When gaseous MoH(CO)3 (name: tricarbonylhydridomolybdenum) is calculated with r2SCAN-D4//ωB97X-D3(BJ) (remark: not checked against measurements), the vertical ionization potential is 8.32 eV, the adiabatic IE is 7.38 eV, the vertical first electron affinity is 2.25 eV, the adiabatic electron affinity (EA_a) is 3.01 eV and the negative-ion vertical detachment energy is 3.32 eV.

We ran r2SCAN-D4/SMD//B3LYP-D4 with 12 explicit outer waters on the reaction [Co(H₂O)₆]³⁺ + C₂H₇NO ⇌ [Co(C₂H₇NO)(H₂O)₄]³⁺ + 2 H₂O in aqueous solution (ligand, in any protonation state: ethanolamine) (remark: the same calculation in ωB97M-V/SMD missed its lab check; the method's mean absolute error on like measurements is 1.9 log units) and found that its log10 of the complex formation constant at 25 °C is 11.7.

We ran r2SCAN+rVV10 on the etch step *NbCl + *Cl → NbCl2(g) (the Nb is an adatom, and takes Cl from the terrace) on Nb(110) with 3.3 Cl/nm² on the terrace (1.23 nm² cell) (remark: not checked against measurements; the saddle may be that of another motion) and found that its activation barrier is 0.48 eV and its reverse reaction barrier with the products still adsorbed is 0.20 eV.

We ran GGA-PBEsol on Si(Al) in copper dialuminide (I4/mcm) (remark: not checked against measurements) and found that its relative formation energy of Si (most stable site = 0) under extreme Cu-rich conditions, at which a native defect forms at no energy cost is 0.00 eV, its relative formation energy of Si (most stable site = 0) under extreme Al-rich conditions, at which a native defect forms at no energy cost is 0.37 eV and its formation energy relative to the most stable Si site, at the midpoint of the chemical potential range is 0.00 eV.

We ran r²SCAN on an O atom (bonded to 1 In and 2 Zn; 3.69 Å from the defect) at an O vacancy holding one H (charge -1; as H on metal; the missing O was bonded to 3 In; nearest metals In at 1.7 Å, In at 2.1 Å, In at 2.3 Å, Ga at 3.0 Å and Zn at 3.1 Å) in amorphous In-Ga-Zn oxide (In:Ga:Zn = 4:2:3) (remark: such values missed their lab check; a learned potential made the glass; it may ionize in a larger cell; metals trap two of the electrons, and in HSE06 such forms are almost never as stable as charge +1) and found that its electric quadrupole coupling constant C_Q of the O-17 nucleus is 4.72 MHz and its electric-field-gradient (EFG) asymmetry η is 0.46.

When Ruddlesden-Popper Sr₃Ti₂O₇ with 2 Sr replaced by Ba per 2 formula units (lowest arrangement found, stress-free, space group I4/mmm, the ideal Ruddlesden-Popper cell's axes a ≤ b) is calculated with PBEsol on r2SCAN+rVV10 geometries (remark: not checked against measurements), the avg. Ti Born effective charge (BEC, aa component) is 7.05 e, the mean Born effective charge Z*bb of Ti is 7.05 e, the mean Ti Born charge Z* parallel to the c axis is 5.72 e, the avg. O Born effective charge (BEC, aa component) is -3.09 e, the mean Born effective charge Z*bb of O is -3.09 e and the mean O Born charge Z* parallel to the c axis is -2.81 e.

When O-vacancy defect near the interface of an amorphous Al₂O₃ film on amorphous SiO₂ (0.5 Å into the amorphous SiO2 from interface 1, at a site bonded to 1 Al + 1 Si, Fermi level at the VBM of amorphous Al2O3, against O2 molecules) is calculated with HSE (remark: one site in one model; not checked against measurements), the ΔEf, charge state +2 is 1.03 eV, the ΔEf, charge state +1 is 3.72 eV and the ΔEf, charge state 0 is 5.16 eV.

When the removal of one surface atom as ZnF2(g) on HF-treated ZnO(10-10) (wurtzite, bare before treatment, 6.0 molecules adsorbed per nm²) (1.34 nm² cell) is calculated with HSE06//r2SCAN+rVV10 (remark: not checked against measurements; a rebuilt layer, which a real surface needn't reach; an upper bound), the minimum removal energy over the sites sampled, any ligands coming from the surface is 3.00 eV.

We ran ωB97M-V//ωB97X-D3(BJ) on the gas-phase ion-pair formation e⁻ + GaMe(nPr) → Ga(nPr)⁺ + CH3⁻ + e⁻ (remark: not checked against measurements) and found that its thermochemical threshold Eth(0 K) is 8.65 eV.

When aqueous [Ni(OH)2(H2O)4] (octahedral, triplet) is calculated with ωB97M-V/SMD//B3LYP-D4 with no outer waters, the energy of the highest occupied molecular orbital is -9.117 eV, the lowest unoccupied molecular orbital (LUMO) energy (state may be diffuse) is 0.593 eV, the solvation free energy (continuum model) is -165.3 kJ/mol and the electric dipole moment is 2.62 D.

We ran HSE on Cl on O's site in amorphous In-Zn oxide (In:Zn = 2:1) (at an O site originally bonded to In at 2.07 Å, In at 2.15 Å, In at 2.23 Å, In at 2.52 Å, Fermi level at the conduction band minimum, against ½Cl2 and ½O2) (remark: a learned potential made the glass; not checked against measurements; one site in one model; the ion has left its site, so it's more like an interstitial near a neutral vacancy; includes a lasting rearrangement of the glass) and found that its ΔEf (charge -1) is 2.89 eV.

We ran r2SCAN+rVV10 on the rutile modification of TiO₂ ((111) film at -3% biaxial strain, space group Cm) (remark: not checked against measurements) and found that its average length of the bonds to titanium is 1.931 Å, its smallest nearest-neighbor distance around Ti is 1.910 Å, its effective number of neighbours coordinating titanium is 6, its maximum displacement of titanium atoms from their ideal sites is 0.04 Å and its maximum displacement of oxygen atoms from their ideal sites is 0.03 Å.

When the gas-phase reaction AlF3(C2H4) → AlF3 + C2H4 is calculated with a collision-limit estimate on CCSD(T)//PBE0-D3(BJ) (remark: not checked against measurements), the log10 of an upper bound on the high-pressure rate constant in s⁻¹ at 200 °C is 9.7, the log10 of an upper bound on the high-pressure rate constant in s⁻¹ at 300 °C is 10.9 and the log10 of an upper bound on the high-pressure rate constant in s⁻¹ at 400 °C is 11.7.

When NH₃ adlayer on the Al/Ni-terminated NiAl(110) surface (0.94 nm² cell) is calculated with optB88-vdW//rev-vdW-DF2 (remark: not checked against measurements), the mean adsorption energy per adsorbate at 1.1 per nm² (negative values mean binding) is -0.88 eV, the mean adsorption energy per adsorbate at 2.1 per nm² (negative values mean binding) is -0.81 eV, the mean adsorption energy per adsorbate at 3.2 per nm² (negative values mean binding) is -0.72 eV, the mean adsorption energy per adsorbate at 4.3 per nm² (negative values mean binding) is -0.67 eV, the mean adsorption energy per adsorbate at 5.3 per nm² (negative values mean binding) is -0.54 eV and the mean adsorption energy per adsorbate at 6.4 per nm² (negative values mean binding) is -0.45 eV.

When interstitial O in alpha-Al2O3 (R-3c) (charge +2, spin 1, about C1 symmetry, nucleus: O with 4 Al at 1.91 to 2.18 Å and 1 O at 2.11 Å, 2.11 Å from the atom with the most spin) is calculated with PBEsol on HSE06 geometries (remark: a lower, rearranged state exists; the ground state is unsure), the ¹⁷O isotropic hyperfine coupling constant is -14.1 MHz, the oxygen-17 anisotropic hyperfine constant b, defined by A∥ = a + 2b is -36.1 MHz, the nuclear quadrupole coupling constant of ¹⁷O is -5.40 MHz and the Voronoi spin population of the atom is 0.446 electrons.

We ran PBE0-D3(BJ)//ωB97X-D3(BJ) on the gas-phase dissociative ionization e⁻ + AsH2(OiPr) → AsH(OiPr)⁺ + H + 2 e⁻ (remark: not checked against measurements) and found that its thermochemical threshold Eth(0 K) is 10.55 eV.